DFT results

HSE06 on r²SCAN geometries predicts that an O atom (bonded to 2 Ga and 1 Zn; 3.87 Å from the defect) at an O vacancy holding one H (charge -1; as H on metal; the missing O was bonded to 3 Ga; nearest metals Ga at 1.6 Å, Ga at 1.7 Å, Ga at 2.1 Å, Ga at 3.2 Å and Ga at 3.6 Å) in amorphous Ga-Zn oxide (Ga:Zn = 5:1) (remark: such values missed their lab check; a learned potential made the glass; metals trap two of the electrons) has a NQCC C_Q for ¹⁷O of 4.60 MHz.
DFT-r2SCAN gives an O atom (bonded to 3 Ga; 2.44 Å from the defect) at an O vacancy holding two H (charge +2; as one H on metal and a hydroxyl; the missing O was bonded to 3 Ga; nearest metals Ga at 1.9 Å, Ga at 2.2 Å, Ga at 2.3 Å, In at 3.5 Å and Ga at 3.7 Å) in amorphous indium gallium oxide with an atomic In:Ga ratio of 1:5 (remark: such values missed their lab check; a learned potential made the glass) a NQCC C_Q for ¹⁷O of 4.66 MHz and a quadrupole asymmetry parameter η of 0.51.